| Crystal | Symmetry | Case | Theory | Result |
|---|---|---|---|---|
| rhombohedral ScGaN2 | R-3m | +1.5% uniaxial strain along [0001] | PBE | conduction-band effective mass 0.51 mₑ |
| rhombohedral ZrTi2Nb2N5 | R3m | - | r²SCAN | unit-cell edge length a 3.087 Å; c lattice constant 38.22 Å; ρ 6.992 g/cc; mean nearest-neighbor separation 2.175 Å; smallest first-neighbour distance of zirconium 2.249 Å; longest Zr bond length in the first coordination shell 2.252 Å |
| monoclinic HfWO5 | C2 | +2.4% biaxial strain in the (100) plane | r²SCAN | unit-cell edge length a 12.74 Å; length of lattice vector b 5.001 Å; c lattice constant 5.707 Å; ρ 8.299 g/cc; mean nearest-neighbor separation 1.901 Å; smallest first-neighbour distance of tungsten 1.776 Å |
| orthorhombic GePb3C4 | Pmm2 | - | r2SCAN+rVV10 | electronic DOS in a window of about ±0.2 eV centered on the Fermi energy 0.312 states/eV per atom |